At the DFT-PBEsol level, Zn5S2Se2Te (No. 160) (ε_biax = +3% in the (10-10) plane) (remark: without LO-TO splitting) shows a highest Γ-point phonon frequency of 308 cm^-1.

At the DFT-r2SCAN level, SiGe3O8 (P1) shows a V/N of 15.9 Å³/atom.

At the DFT (LDA) level, WZn2MgO6 (No. 146) (remark: doubtful: it includes the strain energy of another functional's geometry) shows a ΔHf of -2.30 eV/atom.

According to DFT-r2SCAN, AlBN2 (R3m) (at 5 GPa) has a V/N of 8.0 Å³/atom.